Calculated properties

* KTaO3 (potassium metatantalate) (C2/m, no. 12): SOGGA11-X calculated maximum bandgap in the neighbourhood of the Fermi energy 7.913 eV, calculated highest occupied to lowest unoccupied eigenvalue gap 7.913 eV [observed: KTaO3 (Pm-3m): band gap = 3.6 eV (n-type)]
* Ge3Si2 (Imm2), neutral Ge interstitial, 30-atom cell: DFT-LDA calculated maximum bandgap in the neighbourhood of the Fermi energy 0.255 eV, calculated highest occupied to lowest unoccupied eigenvalue gap 0.000 eV [observed: Si0.4Ge0.6 (alloy, amorphous): optical gap = 1.41 eV (film, hydrogenated alloy)]
* (11-20) KTe2Zr surface (R3m, no. 160), 8.1 Å slab: r2SCAN+SOC (remark: doubtful: it includes the strain energy of another functional's geometry) surface energy 0.35 J/m2
* HfTiSi (P31m), neutral Hf vacancy, 27-atom cell, from the pure elements: PET-MAD-S 1.6 (machine-learned potential) formation energy 3.95 eV
* TaNbAu2 (Cmm2), (010) surface, 8.4 Å film: MS-B86bl (remark: doubtful: it includes the strain energy of another functional's geometry) surface energy 1.85 J/m2
* NbIr (P4/mmm), W substituting for Nb, 12.5% W: DFT (PBEsol) density of states within about 0.4 eV of the Fermi energy 0.744 states/eV per atom
* delta-strontium metasilicate: DFT (PBEsol) formation energy from the elements -3.08 eV per atom [observed: SrSiO3 (C2/c): formation enthalpy = -1633.9 kJ/mol (298 K)]
* Ag2BiIn3 (Fmm2, no. 42): SevenNet-l3i5 (machine-learned potential) Voigt–Reuss–Hill shear modulus 10.10 GPa, aggregate Young's modulus Y (VRH) 28.24 GPa, Poisson's ratio νH in the Hill approximation 0.398, isotropic aggregate VP 2.637 km/s, polycrystalline shear wave velocity 1.085 km/s, Debye characteristic temperature from elastic data 125.3 K
* Al5Cr (C2/c, no. 15), Ga(Al) (next to 9 Al and 3 Cr), 1 out of 30: PET-OMat-S (machine-learned potential) substitution energy 0.27 eV
* (10-10) Pd6SiSn2 surface (P-62m, no. 189), 18.0 Å slab: r2SCAN meta-GGA surface energy 1.29 J/m2
* Al3F18GdLa2 (Immm, no. 71): DFT (PBEsol) (remark: doubtful) hole eff. mass (directional harmonic avg.) 5.919 mₑ
* ScHfZn2 (P4/mmm): HSE06 hybrid DFT density of states within about 0.2 eV of the Fermi energy 0.489 states/eV per atom, average electron speed at the Fermi level 4.249 10⁵ m/s
* La2O6PbSn (R3, no. 146): B3LYP calculated maximum bandgap in the neighbourhood of the Fermi energy 4.317 eV, calculated highest occupied to lowest unoccupied eigenvalue gap 4.317 eV
* AlGeW (I4mm, no. 107): r2SCAN+SOC density of states within about 0.4 eV of the Fermi energy 0.410 states/eV per atom, formation energy referenced to the I4/mmm phases of WGe2 and WAl2 -98.31 meV atom⁻¹
* SnSi6CGe6 (P1), neutral Ge vacancy (site 6 of 6), 28-atom cell, from the pure elements: AM05 (remark: doubtful: it includes the strain energy of another functional's geometry) formation energy 1.31 eV
* (10-10) Ag2Mg2Sn2Sr surface (R-3m, no. 166), 4.1 Å slab: r2SCAN+D3(BJ) work function φ 3.50 eV
* BaAgBiSe3 (P21/m), (010) surface, 8.5 Å film: r2SCAN meta-GGA VBM depth below vacuum 4.98 eV
* Pt (platinum) (Fm-3m, no. 225), Pb(Pt), 1 out of 27: HSE06 hybrid DFT density of states within about 0.4 eV of the Fermi energy 1.095 states/eV per atom
* YLuSb2O8 (C2): HSE06 hybrid DFT calculated band gap Eg 4.17 eV
* (001) Nb2Ti5 surface (C2/c, no. 15), 13.4 Å slab: HSE06 hybrid DFT work function φ 3.44 eV
* PdRh3 (I4/mmm, no. 139): DFT (PBEsol) formation energy from the elements 0.07 eV per atom
* Mo5Nb2Ta (I4/mmm, no. 139), Mo(Nb)^{0}, supercell of 32 atoms: DFT (PBEsol) density of states within about 0.4 eV of the Fermi energy 0.549 states/eV per atom
* NiO6PtSr2 (R-3, no. 148), Ba(Sr), 1 out of 6: PBEsol+DMFT largest paramagnetic-state d-shell local moment at long times 1.384 μ_B, maximum short-time (τ = 0) d-shell moment 1.624 μ_B
* Ni6SnTeSe (I4mm), (100) surface, 5.6 Å film: HSE06 hybrid DFT calculated band gap Eg 0.00 eV
* DyAsO4 (I41/amd): HSE06 hybrid DFT total magnetic moment per atom 0.83 μB/atom
* ZnV2O6 (zinc metavanadate) (Amm2, no. 38), (110)-oriented surface, 5.6 Å slab: PBEsol+U surface energy 0.56 J/m2
* Al2AsInP2 (P63mc, no. 186): HSE06 hybrid DFT formation energy from the elements -0.53 eV per atom
* Pt10GeSi4 (C2/m), Cu substituting for Pt (next to 1 Ge, 6 Pt and 3 Si), 10% Cu: r2SCAN meta-GGA lattice parameter a 20.55 Å, b 5.557 Å, unit-cell parameter c 4.107 Å, average distance from the impurity site to the 10 nearest atoms 2.700 Å, ΔV_atom/V_atom -0.873 %
* CoNiPt2 (P-1, no. 2): HISS (remark: doubtful: it includes the strain energy of another functional's geometry) formation energy referenced to the C2/m phases of NiPt and CoPt -3.773 meV atom⁻¹
* (110) O4SnV surface (I41md, no. 109), 6.9 Å slab: HSE06 hybrid DFT (remark: doubtful) calculated band gap Eg 0.94 eV
* BaNi3 (P63/mmc, no. 194): DFT (PBEsol) average volume per atom 18.7 Å³/atom
* C6Hf3NbTa2 (P-3m1, no. 164), Pb(Hf) (site 2 of 2), 1 out of 9: vdW-DF2 substitution energy 8.01 eV